Simulation summary

## [VO(O2)2(H2O)]⁻ dissolved in water, roughly pentagonal pyramidal, singlet, ligand bound by 4 O; ligand, in any protonation state: peroxide
B3LYP-D4/C-PCM with no outer waters results
maximum harmonic frequency ω_max: 3804 1/cm

## Zr(NMe2)4 adsorbed on hydroxylated rutile SnO2(110), with 4.7 terminal OH and 4.7 bridging OH per nm², coverage 0.78 per nm², intact
r²SCAN+rVV10 results
remark: the gap nearly closes, so it's sensitive to the cell and method; at best metastable, as a reacted form is lower in r2SCAN+rVV10
adsorbate charge state from Bader charge analysis (net charge, electron gain negative): 0.68 e
ΔE_vac on adsorption: -1.84 eV
absolute Hirshfeld spin moment of the adsorbate: 0.75 μ_B

## rutile germania (space group P42/mnm), C interstitial defect (C_i), in the lowest form on its migration path
r2SCAN meta-GGA results
remark: not checked against measurements
lowest principal elastic dipole moment at charge +4 and E_F = E_v (positive sign: defect expands the lattice): 12.4 eV
median eigenvalue of P_ij for q = +4 and E_F = E_v (positive = lattice expansion): 18.1 eV
largest eigenvalue of the defect force-dipole tensor at charge +4, with the Fermi level at the valence band edge (positive when the defect expands the lattice): 35.2 eV

## Ca2SnGe2 (space group P4/mbm), r2SCAN structure
r²SCAN + spin-orbit coupling results
a-axis ρ₀λ figure of merit in the constant-mean-free-path approximation: 17.9 ×10⁻¹⁶ Ω m²
ρλ along the c axis at constant λ: 26.2 ×10⁻¹⁶ Ω m²
resistivity times electron mean free path (same λ for all states, from the directional mean of the conductivity): 20.0 ×10⁻¹⁶ Ω m²

## gaseous WSF⁻, triplet, anion of: fluorosulfidotungsten
PBE0-D3(BJ)//ωB97X-D3(BJ) results
remark: the singlet is spin-contaminated, so the true gap is probably about twice this; a ground state's spin is unsure
electronic energy of the singlet state with respect to the triplet state: 0.27 eV

## Mg-doped polar orthorhombic ZrO2 (Pca2₁) with Mg on 3.12% of cation sites and charge-compensating vacancies on 1.56% of O sites, (001) film at -3% biaxial strain, one quasi-random Zr31MgO63 cell, uniform polarization reversal with the polar and spacer layers swapping roles
r²SCAN+rVV10 results
mean anion displacement relative to the cations: 0.589 Å
effective anion charge averaged over the switching path: -2.08 e

## reaction CN* → C* + N* on Si-terminated tetragonal WSi2(112)
r²SCAN+rVV10//rev-vdW-DF2 results
remark: the same calculation in rev-vdW-DF2 missed its lab check; a much lower path may exist
transition-state energy relative to the adsorbed reactant: 2.13 eV

## lone hafnium atom on a free-standing one-layer 1H-WS2 membrane with a top-side S vacancy dimer, where it lands from above, in a periodic sheet of 79 atoms
HSE06+rVV10 on r²SCAN+rVV10 geometries results
highest occupied molecular orbital (HOMO) energy with respect to the vacuum on the atom's side of the sheet: -5.61 eV
E_LUMO vs. vacuum level on the side with the atom: -4.02 eV

## copper (Cu) (space group Fm-3m), Al-Ru complex formed by replacing two Cu atoms with one Al and one Ru, 108-site supercell
r2SCAN meta-GGA results
Al–Ru interatomic distance (most energetically favourable geometry identified): 2.52 Å

## AsH3 adsorbed on Si-CH3-terminated a-SiO2 (4.1 Si-CH3 nm⁻²), coverage 0.69 per nm², intact
HSE06-D3//r²SCAN+rVV10 results
remark: not checked against measurements; one small patch, and a learned potential made the glass
E_slab+ads − E_slab − E_ads,free: -0.42 eV

## Ta2AlC (space group P63/mmc), vacancy-mediated Ru diffusion, on Al's site, paired with a vacancy of Al
r2SCAN meta-GGA results
remark: this method missed its lab check
activation energy for diffusion with a frozen-in vacancy concentration: 1.03 eV

## aqueous species NbOCl2(OH)3²⁻, distorted octahedral, singlet
B3LYP-D4/C-PCM with no outer waters results
length of the O–H bond to the most positive H atom: 0.970 Å
zero-point energy (ZPE): 112.4 kJ mol⁻¹
coordination number of the Nb center: 6

## 5-layer stack of BN in Ab Ca Bc Cb Ba stacking, sites lettered from the bottom, anions in capitals
r²SCAN+rVV10 results
remark: not checked against measurements
V_5 − V_4 (mean electrostatic potential at each layer's atoms, layers numbered from the bottom): 91.1 mV
number of electrons transferred per unit area from layer 4 to layer 5 above it: -2.97 ×10¹² cm⁻²

## NH adsorbed on Co/Si-terminated CoSi(100)
rev-vdW-DF2 results
sum of net atomic Bader charges over the adsorbate: -1.35 e
work function change upon adsorption at one adsorbate per 1.17 nm²: -0.27 eV
harmonic ν_max of the adsorbate: 3386 1/cm

## gaseous Mo(NtBu)2Me2⁺, doublet, cation of: bis(tert-butylimido)dimethylmolybdenum
ωB97X-D3(BJ) results
zero-point energy: 8.809 eV

## S monovacancy in 4% biaxially tensile-strained freestanding single-layer 2H-WS2
r²SCAN+rVV10 + spin-orbit coupling results
remark: such values missed their lab check
acceptor ionization energy (0/−): 1.20 eV
trap depth E_c − E_t (0/−): -0.21 eV
CTL (0/-1) w.r.t. vacuum: -4.47 eV

## wurtzite AlN co-doped with Sr (8.33% of cation sites) and Ti (8.33% of cation sites), stress-free, one quasi-random Al40Sr4Ti4N48 cell, single domain
HSE06 hybrid DFT results
remark: not checked against measurements
e33: 1.48 C/m²
e31: -0.47 C/m²
e15: -0.35 C/m²
e31,eff of a substrate-clamped thin film: -1.03 C/m²

## clean (0001) facet of Ru, reaction AlMe3 → AlMe2* + Me* (AlMe3 = trimethylaluminium) at a full inhibitor layer of acetic acid (bound by AcOH → C2H3O2* + ½ H2; 7.6 per nm²), less one molecule per cell,, 1.57 nm² cell, gas at 10 Pa
transition-state theory on r²SCAN+rVV10 results
remark: not checked against measurements; from a constrained structure, not a true saddle; the product can fall back, so it assumes a further step that takes 1 s; the top may be a constrained point on the way into the layer; with estimated vibrations
log10(net TOF / s⁻¹) at 150 °C, without competing reactions: 4.4
log10(net TOF / s⁻¹) at 250 °C, without competing reactions: 2.1
log10(net TOF / s⁻¹) at 350 °C, without competing reactions: -0.5

## perovskite SrTiO3, (111) film at +3% biaxial strain, space group Cc, pseudocubic axes a ≤ b ≤ c
PBEsol on r²SCAN+rVV10 geometries results
remark: not checked against measurements
average strontium Born charge along a: 2.56 e
average Born effective charge of Sr along the b axis: 2.56 e
avg. Sr Born effective charge (BEC, cc component): 2.56 e
average titanium Born charge along a: 6.25 e
average Born effective charge of Ti along the b axis: 6.42 e
avg. Ti Born effective charge (BEC, cc component): 6.43 e

## bare α-Al2O3(0001), ordered monolayer of the amine C6H7N (R-NH2 → RNH2*, R = phenyl), 2.56 molecules per nm², 1 per cell
rev-vdW-DF2 results
remark: this kind of calculation missed its lab check
monolayer thickness (top atom of the uncoated surface to top atom of the molecules, excluding H): 4.8 Å

## SiMe3(NMe2) adsorbed on Si(100)-(2×1), with one Cl on each dimer atom, coverage 0.85 per nm², intact
r²SCAN+rVV10 results
adsorbate charge state from Bader charge analysis (net charge, electron gain negative): 0.04 e
ΔE_vac on adsorption: -0.18 eV

## orthorhombic (Pca2_1) Hf0.5Zr0.5O2(001) ferroelectric capacitor with Ti-terminated TiN(111) electrodes at zero bias, 8 cation planes thick, ordered alloy, rock-salt TiN strained to fit the film, abrupt single-domain model, polarization counted from cubic fluorite, with 1 O removed for each outermost cation at its top interface, polarized toward the top interface, at the interface that the polarization points away from
r²SCAN+rVV10 results
remark: not checked against measurements
areal number density of film O to electrode Ti contacts: 22.7 per nm²
shortest distance from a film oxygen atom to an electrode titanium atom: 2.07 Å
average length of interfacial contacts between O atoms of the film and Ti atoms of the electrode: 2.16 Å
areal number density of film Zr to electrode Ti contacts: 13.9 per nm²
shortest distance from a film zirconium atom to an electrode titanium atom: 2.89 Å
average length of interfacial contacts between Zr atoms of the film and Ti atoms of the electrode: 3.46 Å

## the reaction ScCp2* + H* → Sc(Cp)* + CpH* on Al/Sc-terminated Al3Sc(111)
r²SCAN+rVV10//rev-vdW-DF2 results
remark: this method puts whole depositions too far uphill
energy change of the surface reaction, each species adsorbed on its own: 0.79 eV

## CH3CNHCH2 adsorbed on Ni-terminated δ-Ni2Si(100) (axes b < a < c)
RPBE//rev-vdW-DF2 results
remark: the same calculation in rev-vdW-DF2 missed its lab check
formation energy taking CH4(g), NH3(g) and H2(g) as reference states: 3.93 eV

## the gas-phase ion-pair formation e⁻ + AlH(nBu) → AlH⁻ + nBu⁺ (rearranged) + e⁻
B2GP-PLYP-D3(BJ)//ωB97X-D3(BJ) results
remark: not checked against measurements
thermodynamic threshold (T = 0 K): 8.70 eV

## reaction Ni(CH2CHCH2)(Cp)* + H* → Ni(Cp)* + CH3CHCH2* on Al/Ni-terminated NiAl(110)
optB88-vdW//rev-vdW-DF2 results
remark: the same calculation in rev-vdW-DF2 missed its lab check; the path may rise further; only an estimate, as no saddle converged
activation energy relative to the separately adsorbed reactants: 0.77 eV

## bare TiN(100) versus amorphous SiO2 with 4.1 OH per nm², initial uptake of (2,4-dimethylpentadienyl)(ethylcyclopentadienyl)ruthenium after the inhibitor butanethiol (100 Pa; a full layer wherever it stays), precursor at 10 Pa
transition-state theory on optB88-vdW//r²SCAN+rVV10 (no better than guessing on published processes) results
remark: r2SCAN+rVV10 missed its lab check on sticking probabilities; first steps on ideal surfaces, not a film's selectivity; one patch of a glass that a learned potential made; the limits are for a further step that takes 1 s or no time; the slab has a lower form; this approach missed its lab check on selectivity; uptake on SiO2 is rough; uptake on TiN(100) is rough
lower end of the estimated range of log10 of the TiN(100) versus SiO2 uptake-rate ratio at 150 °C: -90.4
log10(r_TiN(100)/r_SiO2) upper bound (150 °C): -86.2

## one Ni atom on free-standing monolayer 1H-MoSe2 with one Se vacancy in the upper face, where it lands from above
r²SCAN+rVV10 results
Bader partial charge of nickel: -0.07 e
Ni magnetic moment (Hirshfeld): 0.00 μ_B
total magnetization: 0 μ_B
shortest Ni-Mo distance: 2.48 Å

## amorphous Si4O5N2, reaction Si-O + NH3 → Si-NH2 + H-O of one molecule with one Si-O bond, lowest found in a search over such bonds
r²SCAN on r²SCAN+rVV10 geometries results
remark: the same calculation in r2SCAN+rVV10 missed its lab check on reaction energies; a learned potential made the glass
reaction energy relative to the gas-phase molecule and the pristine glass (negative = exothermic): -0.38 eV

## H-capped In0.5Ga0.5P(001)-2×2, reaction GaCH3(g) + H* → GaH(CH3)* (insertion in a surface bond) at a surface P atom, one H on each dimer, 1.28 nm² cell
rev-vdW-DF2//r²SCAN+rVV10 results
remark: not checked against measurements; one random arrangement of the alloy
energy barrier measured from the adsorbed state: 0.53 eV
TS energy vs. separated reactants: -0.20 eV
activation energy for the back reaction: 1.12 eV

## hydrolysis of the Ge–Si bond in the SiGe cluster model GeH(GeH3)2-SiH3 by H2O in aqueous solution, 3 further explicit waters, in pure water, direct path with no adduct
ωB97M-V/SMD//B3LYP-D4 results
remark: this method missed its lab check; in ωB97M-V/SMD it lies below a neighboring minimum, so is no barrier from that side
ΔG‡ of TS2 (2 H transfers) measured from the separated reactants at 25 °C: 184.2 kJ mol⁻¹

## aqueous conversion of [Zr(C3H2O4)(OH)3(H2O)]⁻ (distorted octahedral, singlet, ligand bound by 2 carboxyl O) to [Zr(C3H2O4)(OH)3(H2O)2]⁻ (octahedral, singlet, ligand bound by 1 carboxyl O), balanced by liquid water; ligand, in any protonation state: malonate
r²SCAN-D4/SMD//B3LYP-D4 with no outer waters results
remark: not checked against measurements
ΔG⦵ at 25 °C: 16.2 kJ mol⁻¹